Computed values

| crystal | symmetry | case | theory | remark | result |
|---|---|---|---|---|---|
| Ni4 Pd1 | - | (110) slab, parent-cubic {210} orientation, thickness of about 8 Å, with replacement of the outermost nickel by platinum | MS-B86bl | - | DOS within ~0.2 eV of EF 1.032 states/eV per atom; spin polarization near EF -63.36 %; largest local magnetic moment (spin contribution) 1.003 Bohr magnetons |
| Mo2 V7 W2 | No. 12 | (001) slab, 11.4 Å thin film | HSE06 hybrid DFT | - | DOS within ~0.2 eV of EF 0.601 states/eV per atom |
| Nb1 Pd2 | No. 71 | (010) slab, 5.9 Å thin film | HSE06 hybrid DFT | - | DOS within ~0.2 eV of EF 0.667 states/eV per atom |
| Al1 Ge1 Sc1 | No. 139 | (001) slab, 13.7 Å thin film | r2SCAN+rVV10 | - | DOS within ~0.2 eV of EF 0.424 states/eV per atom |
| Pt2 Ti1 Zn2 | No. 12 | (001) slab, 13.3 Å thin film | BEEF-vdW | - | DOS within ~0.2 eV of EF 0.420 states/eV per atom |
| Nb1 Ta3 V1 | No. 12 | - | r2SCAN meta-GGA | - | DOS within ~0.2 eV of EF 1.389 states/eV per atom |
| Ag3 Cu7 | No. 123 | - | optPBE-vdW | - | DOS within ~0.2 eV of EF 0.304 states/eV per atom |
| B1 La2 Pd6 | No. 166 | (0001) slab, 5.1 Å thin film | HSEsol | - | DOS within ~0.2 eV of EF 0.315 states/eV per atom |
| Cu1 Ni1 Si2 Y1 | No. 119 | (100) slab, 5.9 Å thin film | r2SCAN meta-GGA | - | DOS within ~0.2 eV of EF 0.621 states/eV per atom |
| Bi2 Hg1 | No. 164 | (10-10) slab, 3.9 Å thin film | HISS+SOC | - | DOS within ~0.2 eV of EF 0.457 states/eV per atom |
| Ni1 Sb2 | No. 205 | (001) slab, 6.2 Å thin film | BEEF-vdW | - | DOS within ~0.2 eV of EF 0.336 states/eV per atom |
| TiNi4 | I4/m | - | DFT-LDA | - | DOS within ~0.2 eV of EF 1.270 states/eV per atom |
| BaRh2In5 | - | (010) film, about 8 Å thick (on the ordered crystal's own axes), with Zn for the outermost In | r2SCAN meta-GGA | - | DOS within ~0.2 eV of EF 0.576 states/eV per atom |
| Ca3 Sr1 Zn1 | No. 8 | (010) slab, 6.2 Å thin film | DFT (PBEsol) | - | DOS within ~0.2 eV of EF 1.346 states/eV per atom |
| C1 Mo1 N2 Nb3 | No. 71 | (100) slab, 4.4 Å thin film | r2SCAN meta-GGA | doubtful | DOS within ~0.2 eV of EF 0.453 states/eV per atom |
| Au1 Ni3 Zn2 | No. 123 | - | r2SCAN meta-GGA | - | DOS within ~0.2 eV of EF 0.421 states/eV per atom |
| Ga1 Ni2 Pt1 | No. 119 | (100) slab, 5.6 Å thin film | r2SCAN meta-GGA | - | DOS within ~0.2 eV of EF 1.192 states/eV per atom |
| Ag1 Ba2 Cu1 | No. 11 | - | DFT-LDA | - | DOS within ~0.2 eV of EF 0.699 states/eV per atom |
| Mg1 Pt2 Si2 | No. 12 | (010) slab, 3.4 Å thin film | r2SCAN+SOC | - | DOS within ~0.2 eV of EF 0.628 states/eV per atom |
| S1 Sb2 Y3 | No. 164 | (10-10) slab, 14.4 Å thin film | HSE12s | doubtful | DOS within ~0.2 eV of EF 0.378 states/eV per atom |
| Ag8 Cu1 | No. 148 | (0001) slab, 20.8 Å thin film | r2SCAN+SOC | - | DOS within ~0.2 eV of EF 0.270 states/eV per atom |
| AmOCl | P4/nmm | (101) surface, 6.8 Å film | DFT (PBEsol) | doubtful | DOS within ~0.2 eV of EF 1.227 states/eV per atom; spin polarization near EF 100 % |
| PtPd5 | C2/m | (100) surface, 6.7 Å film | HSE06 hybrid DFT | - | DOS within ~0.2 eV of EF 0.928 states/eV per atom |
| Ag9 Cu1 | No. 123 | - | MS0 | - | DOS within ~0.2 eV of EF 0.275 states/eV per atom |
| Zr2Ge | P-62m | - | HSE06 hybrid DFT | - | DOS within ~0.2 eV of EF 0.404 states/eV per atom |
| Cu3 Sn1 | No. 139 | (100) slab, 5.7 Å thin film | DFT (PBEsol) | doubtful | DOS within ~0.2 eV of EF 0.445 states/eV per atom |
| MgRuIn2 | Cmcm | (110) surface, 9.7 Å film | DFT-LDA | - | DOS within ~0.2 eV of EF 0.687 states/eV per atom |
| C2 In1 Nb4 Ni1 | No. 187 | (11-20) slab, 7.8 Å thin film | r2SCAN meta-GGA | - | DOS within ~0.2 eV of EF 0.507 states/eV per atom |
| Co1 Ni2 Se4 | No. 12 | (001) slab, 15.9 Å thin film | HSE06 hybrid DFT | - | DOS within ~0.2 eV of EF 0.477 states/eV per atom |
| LaZnSi | I41md | (110) surface, 6.0 Å film | r2SCAN+SOC | - | DOS within ~0.2 eV of EF 0.535 states/eV per atom |
| Cu1 Ge2 Mg2 Ni1 | - | (010) slab, ~12 Å slab cut parallel to the {001} planes of the tetragonal parent structure | r2SCAN meta-GGA | - | DOS within ~0.2 eV of EF 0.532 states/eV per atom |
| TaFeB4 | P6/mmm | - | r2SCAN meta-GGA | doubtful: the cells may be in different spin or electronic states, so their differences needn't come from the stated change | DOS within ~0.2 eV of EF 0.319 states/eV per atom |